the gas-phase ligand exchange TaCl5 + SiH2I2 → TaCl4I + SiH2ClI by r2SCAN-D4//ωB97X-D3(BJ) (remark: not checked against measurements) -> activation enthalpy ΔH‡ at 298 K for the singlet pathway from isolated reactants 69.7 kJ/mol
gas-phase addition of Si2H6 to MoO2Cl2 to form MoO(SiH3O)(SiH3)Cl2 by PBE0-D3(BJ)//ωB97X-D3(BJ) (remark: not checked against measurements) -> activation enthalpy ΔH‡ at 298 K for the singlet pathway from isolated reactants 117.0 kJ/mol
gas-phase reaction AlH2(iBu) → AlH3 + Me2C=CH2 by ωB97M(2)//PBE0-D3(BJ) (remark: the same calculation in ωB97M-V missed its lab check; the saddle lies below the separated products) -> ΔH‡_298K for a single step 97.7 kJ/mol
gas-phase reaction Hf(CH3)2Cp2 + SiH(OSiH3)3 → HfH(CH3)Cp2 + Si(CH3)(OSiH3)3, second reactant: a molecular model of a hydride; surface modeled: silica by ωB97M-V//ωB97X-D3(BJ) (remark: not checked against measurements) -> activation enthalpy ΔH‡ at 298 K for the singlet pathway from isolated reactants 63.0 kJ/mol
gas-phase reaction MoO2Br2 + Si(NH2)(OSiH3)3 → MoO2(NH2)Br + SiBr(OSiH3)3, second reactant: a molecular model of an amino group on oxide; surface modeled: silicon oxynitride by ωB97M-V//ωB97X-D3(BJ) (remark: not checked against measurements; another of the model's groups binds in the highest saddle, which may lie too low) -> activation enthalpy ΔH‡ at 298 K for the singlet pathway from isolated reactants 16.9 kJ/mol
the gas-phase protolysis MoCl4 + N2H4 → Mo(NH2NH)Cl3 + HCl by ωB97M-V//ωB97X-D3(BJ) (remark: this method missed its lab check on activation energies; the saddle lies below the separated products) -> enthalpic barrier at 298 K from infinitely separated reactants along the triplet reaction path -29.0 kJ/mol
gas-phase reaction NbCl5 + H2 → NbHCl4 + HCl by r2SCAN-D4//PBE0-D3(BJ) (remark: not checked against measurements; the saddle lies below the separated products) -> ΔH‡ (298 K), one step, relative to separated reactants 101.9 kJ/mol
gas-phase reaction WF6 + SiH4 → WHF5 + SiH3F by ωB97M-V//PBE0-D3(BJ) (remark: not checked against measurements) -> ΔH‡ (298 K), one step, relative to separated reactants 109.2 kJ/mol, one-step Gibbs activation energy at 298 K and 1 bar with respect to the free reactants 147 kJ/mol, one-step Gibbs activation energy at 500 K and 1 bar with respect to the free reactants 174 kJ/mol, one-step Gibbs activation energy at 700 K and 1 bar with respect to the free reactants 202 kJ/mol
gas-phase reaction SbH2(NCO) → SbH + HNCO by ωB97M-V//PBE0-D3(BJ) (remark: not checked against measurements; the products need a change of spin) -> ΔH‡_298K for a single step 203.6 kJ/mol, Gibbs free energy of activation at 298 K and 1 bar (one step) 203 kJ/mol, Gibbs free energy of activation at 500 K and 1 bar (one step) 202 kJ/mol, Gibbs free energy of activation at 700 K and 1 bar (one step) 202 kJ/mol
the gas-phase silylation Si(CH3)4 + Si2H6 → CH3Si(CH3)2SiH3 + SiH3CH3 by PW6B95-D3(BJ)//ωB97X-D3(BJ) (remark: not checked against measurements) -> activation enthalpy ΔH‡ at 298 K for the singlet pathway from isolated reactants 328.8 kJ/mol
gas-phase ligand exchange SiH3N(CH3)2 + AlH3 → SiH4 + AlH2(N(CH3)2) by PBE0-D3(BJ)//ωB97X-D3(BJ) (remark: not checked against measurements; the saddle lies below the separated products) -> activation enthalpy ΔH‡ at 298 K for the singlet pathway from isolated reactants -56.0 kJ/mol
gas-phase reaction Ge(hfac)2 + H2O → Ge(OH)(hfac) + Hhfac, hfac: hexafluoroacetylacetonato by ωB97M-V//PBE0-D3(BJ) (remark: not checked against measurements; the saddle lies below the separated products; the reactants first form a complex; the barrier from the reactants' complex may be much higher) -> ΔH‡ (298 K), one step, relative to separated reactants -3.2 kJ/mol, one-step Gibbs activation energy at 298 K and 1 bar with respect to the free reactants 44 kJ/mol, one-step Gibbs activation energy at 500 K and 1 bar with respect to the free reactants 76 kJ/mol, one-step Gibbs activation energy at 700 K and 1 bar with respect to the free reactants 109 kJ/mol